Simulation summary

With PET-OMAD-S (machine-learned potential), we obtain for orthorhombic Y3RhAlIn2Ge2 (No. 40) a Voigt–Reuss–Hill shear modulus of 49.44 GPa, a Young's modulus E in the Hill approximation of 124.1 GPa, a maximum phonon frequency at Γ (simulation cell) of 273.4 cm⁻¹, an enthalpy of mixing ΔH_mix from the P-62m end members Y3RhAl3Ge2 and Y3RhIn3Ge2 of 4.040 meV/atom, a Poisson's ratio from the Hill-averaged bulk and shear moduli of 0.255 and a longitudinal wave velocity of the polycrystalline aggregate of 4.668 km/s.
With r2SCAN, we obtain for a neutral Hf vacancy (site 3 of 3) in Hf3Nb3TiC7 (Cm) (42-atom cell, from the pure elements) a formation enthalpy of 8.0 eV.